## trigonal In6Sb5N (space group P31m, trigonal)
r2SCAN results
length of lattice vector a: 7.675 Å
c: 7.271 Å
mass per unit volume: 5.873 g cm⁻³
average nearest-neighbor distance: 2.551 Å
shortest N–neighbor distance in the first coordination shell: 2.195 Å
maximum first-shell N–neighbour separation r_max: 2.227 Å

## PbHg3SeTe3 (space group P4/mmm)
PBEsol results
length of lattice vector a: 6.096 Å
c: 5.939 Å
mass per unit volume: 9.559 g cm⁻³
average nearest-neighbor distance: 2.970 Å
shortest Se–neighbor distance in the first coordination shell: 2.970 Å
maximum first-shell Se–neighbour separation r_max: 3.048 Å

## rhombohedral ordered Zr0.5Ti0.5N (space group R-3m, rhombohedral), ε_biax = +1.5% in the (0001) plane
PBEsol results
length of lattice vector a: 3.150 Å
c: 30.04 Å
mass per unit volume: 6.451 g cm⁻³
average nearest-neighbor distance: 2.196 Å
shortest N–neighbor distance in the first coordination shell: 2.157 Å
maximum first-shell N–neighbour separation r_max: 2.259 Å

## rhombohedral BiFeO3 (space group R3c, rhombohedral), ε_biax = -4.5% in the (0001) plane
PBE results
remark: not the ground state
length of lattice vector a: 5.319 Å
c: 14.30 Å
mass per unit volume: 8.893 g cm⁻³
average nearest-neighbor distance: 2.025 Å
shortest Bi–neighbor distance in the first coordination shell: 2.367 Å
maximum first-shell Bi–neighbour separation r_max: 2.434 Å
expt.: unstrained BiFeO3 (R3c): density = 8.37 g/cm³; unstrained BiFeO3 (rhombohedrally distorted perovskite, R3c): a = 5.57, c = 13.9 Å (298 K, hexagonal axes)

## monoclinic Ga6P2AsSb3 (space group Pm, monoclinic), ε_biax = -0.8% in the (001) plane
PBEsol results
length of lattice vector a: 7.066 Å
cell parameter along the b axis: 4.080 Å
c: 10.11 Å
mass per unit volume: 5.243 g cm⁻³
average nearest-neighbor distance: 2.456 Å
shortest P–neighbor distance in the first coordination shell: 2.373 Å

## Ti2PN (space group P4/mmm), at 6 GPa
PBE results
length of lattice vector a: 3.259 Å
c: 4.628 Å
mass per unit volume: 4.752 g cm⁻³
average nearest-neighbor distance: 2.305 Å
shortest Ti–neighbor distance in the first coordination shell: 2.305 Å
maximum first-shell Ti–neighbour separation r_max: 2.314 Å

## monoclinic TaNb7C4N4 (space group C2, monoclinic)
r2SCAN results
length of lattice vector a: 8.291 Å
cell parameter along the b axis: 10.41 Å
c: 5.724 Å
mass per unit volume: 8.687 g cm⁻³
average nearest-neighbor distance: 2.231 Å
conventional unit cell angle β: 133.6 deg

## trigonal KMgNiO6I (space group P312, trigonal), ε_biax = +3.6% in the (0001) plane
r2SCAN results
length of lattice vector a: 5.370 Å
c: 6.415 Å
mass per unit volume: 3.575 g cm⁻³
average nearest-neighbor distance: 2.053 Å
shortest O–neighbor distance in the first coordination shell: 1.911 Å
maximum first-shell O–neighbour separation r_max: 2.132 Å

## rhombohedral ErYAg6 (space group R-3m, rhombohedral)
PBEsol results
length of lattice vector a: 4.801 Å
c: 23.56 Å
mass per unit volume: 9.572 g cm⁻³
average nearest-neighbor distance: 2.938 Å

## monoclinic SnGeSiN4 (space group Cm, monoclinic)
PBEsol results
length of lattice vector a: 10.20 Å
cell parameter along the b axis: 5.939 Å
c: 5.905 Å
mass per unit volume: 6.254 g cm⁻³
average nearest-neighbor distance: 1.903 Å
conventional unit cell angle β: 125.1 deg

## Ti2NbCo2Al3 (space group Pmm2), -2.4% uniaxial strain along [100]
PBE results
length of lattice vector a: 3.932 Å
cell parameter along the b axis: 4.045 Å
c: 7.324 Å
mass per unit volume: 5.523 g cm⁻³
average nearest-neighbor distance: 2.586 Å
shortest Nb–neighbor distance in the first coordination shell: 2.585 Å

## monoclinic Y2TaPO8 (space group Cm, monoclinic)
PBE results
length of lattice vector a: 14.69 Å
cell parameter along the b axis: 3.765 Å
c: 5.149 Å
mass per unit volume: 6.050 g cm⁻³
average nearest-neighbor distance: 1.883 Å
conventional unit cell angle β: 93.61 deg

## trigonal WMoS2Se2 (space group P-3m1, trigonal)
r2SCAN+D3(BJ) results
length of lattice vector a: 3.233 Å
c: 25.42 Å
mass per unit volume: 7.242 g cm⁻³
average nearest-neighbor distance: 2.447 Å
shortest Mo–neighbor distance in the first coordination shell: 2.408 Å
maximum first-shell Mo–neighbour separation r_max: 2.519 Å

## monoclinic ordered PtGe0.125Si0.875 (space group Pm, monoclinic), ε_biax = -2.4% in the (001) plane
PBE results
length of lattice vector a: 5.879 Å
cell parameter along the b axis: 3.549 Å
c: 11.69 Å
mass per unit volume: 12.46 g cm⁻³
average nearest-neighbor distance: 2.437 Å
shortest Si–neighbor distance in the first coordination shell: 2.406 Å

## tetragonal Sr2RuSnO6 (space group P4/mmm, tetragonal)
PBEsol results
length of lattice vector a: 3.950 Å
c: 8.121 Å
mass per unit volume: 6.435 g cm⁻³
average nearest-neighbor distance: 2.143 Å

## tetragonal Li5VP2O9 (space group I4/mcm, tetragonal)
PBE results
length of lattice vector a: 9.300 Å
c: 7.883 Å
mass per unit volume: 2.840 g cm⁻³
average nearest-neighbor distance: 1.719 Å
shortest P–neighbor distance in the first coordination shell: 1.546 Å
maximum first-shell P–neighbour separation r_max: 1.567 Å